First-principles data

Zn11NiY in P-1, V_Zn⁰ defect (next to 10 Zn), 26-site supercell, all Δμ = 0 relative to the elemental phases / r2SCAN+rVV10 (remark: doubtful: it includes the strain energy of another functional's geometry) / formation energy E_f 0.96 eV
GaPt9Hf2 in P4/mmm, Ga_Pt⁰ defect (site 2 of 4), 24-site supercell, all Δμ = 0 relative to the elemental phases / PET-OMat-S (machine-learned potential) / formation energy E_f 0.99 eV
SrRuZnP in P4/nmm, neutral Sr vacancy, 32-atom cell, from the pure elements / r2SCAN meta-GGA / formation energy E_f 2.65 eV
NiCo2Ti in P4/mmm, V_Co⁰ defect, 32-site supercell, all Δμ = 0 relative to the elemental phases / r2SCAN meta-GGA (remark: doubtful) / formation energy E_f 1.99 eV
Sn2Ru3S2 in R-3m, H_i⁰ defect, 28-site supercell, all Δμ = 0 relative to the elemental phases / HSE06 hybrid DFT (remark: doubtful: it includes the strain energy of another functional's geometry) / formation energy E_f -0.23 eV
Mo3VS6Se2 in P3m1, neutral V-on-S antisite (site 6 of 6), 36-atom cell, from the pure elements / r2SCAN+D3(BJ) (remark: doubtful: it includes the strain energy of another functional's geometry) / formation energy E_f 3.74 eV
Ti6CuGa2 in P-62m, neutral Ga vacancy, 27-atom cell, from the pure elements / DFT-LDA (remark: doubtful: it includes the strain energy of another functional's geometry) / formation energy E_f 3.38 eV
ordered CaGa0.5Al0.5 in Cmcm, Ga_Al⁰ defect, 32-site supercell, all Δμ = 0 relative to the elemental phases / DFT (PBEsol) / formation energy E_f -0.24 eV
BaSrZn2 in P4/mmm, neutral Sr-on-Ba antisite, 32-atom cell, from the pure elements / HSE06 hybrid DFT (remark: doubtful: it includes the strain energy of another functional's geometry) / formation energy E_f -0.02 eV
Li2MgI4 in Cmmm, neutral I-on-Mg antisite, 42-atom cell, from the pure elements / AM05 (remark: doubtful: it includes the strain energy of another functional's geometry) / formation energy E_f 4.97 eV
Ga2Te5 in C2/m, Te_Ga⁰ defect, supercell of 35 atoms, under tellurium-rich conditions / DFT-LDA (remark: doubtful: it includes the strain energy of another functional's geometry) / formation energy E_f 1.03 eV
ScRbTe2 in P63/mmc, Rb_i⁰ defect, 32-site supercell, all Δμ = 0 relative to the elemental phases / DFT-LDA (remark: doubtful: it includes the strain energy of another functional's geometry) / formation energy E_f 0.74 eV
SrCuGa6 in P4/mmm, neutral Ga vacancy (next to 2 Cu and 3 Ga), 32-atom cell, from the pure elements / HSE06 hybrid DFT (remark: doubtful: it includes the strain energy of another functional's geometry) / formation energy E_f 1.13 eV
Bi2Ba4O in P21/m, Li_i⁰ defect, 28-site supercell, all Δμ = 0 relative to the elemental phases / HSE06 hybrid DFT (remark: doubtful: it includes the strain energy of another functional's geometry) / formation energy E_f 0.70 eV
In2Ga2SSe3 in Pm, neutral Ga vacancy (next to 1 Ga, 2 S and 1 Se), 32-atom cell, from the pure elements / PET-OMat-S+D3(BJ) (machine-learned potential) / formation energy E_f 2.44 eV
Al5P2Sb3 in Imm2, neutral H interstitial, 30-atom cell, from the pure elements / PBEsol+D3(BJ) (remark: doubtful: it includes the strain energy of another functional's geometry) / formation energy E_f 0.95 eV
Pt2SnO6, V_O⁰ defect (next to 1 Pt and 2 Sn) in a sheet, 27-site supercell, all Δμ = 0 relative to the elemental phases / HSE06 hybrid DFT / formation energy E_f 3.33 eV
CuCsF3 in I4/mcm, V_F⁰ defect (6-fold site), 30-site supercell, all Δμ = 0 relative to the elemental phases / DFT-LDA (remark: doubtful: it includes the strain energy of another functional's geometry) / formation energy E_f 3.22 eV
CuKTe in P-6m2, V_Cu⁰ defect, 24-site supercell, all Δμ = 0 relative to the elemental phases / DFT (PBEsol) / formation energy E_f -0.04 eV
Fe3As in Pm-3n, Fe_As⁰ defect, supercell of 32 atoms, under iron-rich conditions / MACE-MPA-0 (machine-learned potential) / formation energy E_f 0.12 eV
Ga2PtZr in Pnma, Pt_Zr⁰ defect, 32-site supercell, all Δμ = 0 relative to the elemental phases / r2SCAN meta-GGA / formation energy E_f 2.36 eV
Al2Ga5P7 in R3m, V_Ga⁰ defect (site 5 of 5), 42-site supercell, all Δμ = 0 relative to the elemental phases / r2SCAN meta-GGA / formation energy E_f 4.91 eV
Cu2ZnGaTe4 in I-42m, neutral Cu-on-Zn antisite, 32-atom cell, from the pure elements / HSE06 hybrid DFT (remark: doubtful: it includes the strain energy of another functional's geometry) / formation energy E_f 1.09 eV
Zr3PdCu2Al3 in P31m, neutral Zr-on-Cu antisite, 27-atom cell, from the pure elements / r2SCAN+rVV10 / formation energy E_f 2.74 eV
TiMoPd6 in Pmm2, neutral Pd vacancy (site 3 of 4), 32-atom cell, from the pure elements / r2SCAN meta-GGA / formation energy E_f 1.92 eV
PtCo3Sc2 in R-3m, O_i⁰ defect, 24-site supercell, all Δμ = 0 relative to the elemental phases / MS-PBEl (remark: doubtful: it includes the strain energy of another functional's geometry) / formation energy E_f -1.43 eV
Cd3Pb4SeTe6 in P-1, Te_Pb⁰ defect (next to 1 Se and 5 Te), 28-site supercell, all Δμ = 0 relative to the elemental phases / HSE06 hybrid DFT (remark: doubtful: it includes the strain energy of another functional's geometry) / formation energy E_f 1.37 eV
K3TiTa2O9 in P-3m1, neutral Ta vacancy, 30-atom cell, from the pure elements / SevenNet-l3i5 (machine-learned potential) (remark: doubtful: the cell, or its vacuum, may be too small for this result) / formation energy E_f 15.65 eV
ordered FeS0.5Se0.5 in P4mm, V_Fe⁰ defect, 32-site supercell, all Δμ = 0 relative to the elemental phases / r2SCAN+rVV10 (remark: doubtful: it includes the strain energy of another functional's geometry) / formation energy E_f 0.46 eV
Sr2Rh4CuSb3 in P-4m2, neutral H interstitial, 30-atom cell, from the pure elements / HSE06 hybrid DFT (remark: doubtful: it includes the strain energy of another functional's geometry) / formation energy E_f -0.17 eV
ZnFe2Hf2 in P4/mbm, V_Hf⁰ defect, 30-site supercell, all Δμ = 0 relative to the elemental phases / PET-OMat-S (machine-learned potential) / formation energy E_f 2.18 eV
Pt2Co4TaTi in Pmm2, Co_Pt⁰ defect (next to 6 Co, 2 Pt and 4 Ta), 32-site supercell, all Δμ = 0 relative to the elemental phases / r2SCAN meta-GGA (remark: doubtful) / formation energy E_f 0.74 eV